{"compound": "GaNiZr4", "space_group": "I422", "system": "manganese-for-nickel substitution (MnNi), 1 in 4", "method": "GGA-PBEsol", "unit-cell edge length a [angstrom]": 6.649, "c lattice constant [angstrom]": 5.082, "mean distance between the dopant and its 10 nearest neighbours [angstrom]": 2.755, "relative variation of the volume per atom [%]": 0.367}
{"compound": "antimony trisulfide (Sb2S3)", "space_group": "P2_1/c", "system": "arsenic-for-antimony substitution (AsSb) (site 1 of 2), 1 in 16", "method": "r2SCAN+D3(BJ)", "unit-cell edge length a [angstrom]": 4.255, "lattice parameter b [angstrom]": 9.806, "c lattice constant [angstrom]": 13.11, "mean distance between the dopant and its 3 nearest neighbours [angstrom]": 2.286, "relative variation of the volume per atom [%]": -0.624}
{"compound": "HgIn4SeTe2", "space_group": "P2/m", "method": "r2SCAN meta-GGA", "unit-cell edge length a [angstrom]": 7.234, "lattice parameter b [angstrom]": 4.365, "c lattice constant [angstrom]": 7.624}
{"compound": "Ni3PdCa2As4", "space_group": "P-4m2", "method": "r2SCAN meta-GGA", "unit-cell edge length a [angstrom]": 4.176, "c lattice constant [angstrom]": 9.652}
{"compound": "calcium tungstate (CaWO4)", "space_group": "C2/c", "system": "vanadium-for-tungsten substitution, 1 in 4", "method": "r2SCAN meta-GGA", "unit-cell edge length a [angstrom]": 7.395, "lattice parameter b [angstrom]": 11.41, "c lattice constant [angstrom]": 5.229, "mean distance between the dopant and its 4 nearest neighbours [angstrom]": 1.727, "relative variation of the volume per atom [%]": -0.734}
{"compound": "Si5CGe4", "space_group": "Cm", "system": "aluminum-for-silicon substitution (AlSi) (site 4 of 5), 1 in 20", "method": "GGA-PBEsol", "unit-cell edge length a [angstrom]": 19.77, "lattice parameter b [angstrom]": 3.693, "c lattice constant [angstrom]": 5.351, "mean distance between the dopant and its 4 nearest neighbours [angstrom]": 2.394, "relative variation of the volume per atom [%]": 0.447}
{"compound": "Co2Rb5O4", "space_group": "P-1", "system": "nickel-for-cobalt substitution (NiCo) (3-fold site), 1 in 8", "method": "r2SCAN meta-GGA", "unit-cell edge length a [angstrom]": 6.991, "lattice parameter b [angstrom]": 9.208, "c lattice constant [angstrom]": 9.543, "mean distance between the dopant and its 3 nearest neighbours [angstrom]": 1.888, "relative variation of the volume per atom [%]": -0.256}
{"compound": "HfCu2Se2Te", "space_group": "P-1", "method": "r2SCAN meta-GGA", "unit-cell edge length a [angstrom]": 3.961, "lattice parameter b [angstrom]": 7.207, "c lattice constant [angstrom]": 10.07}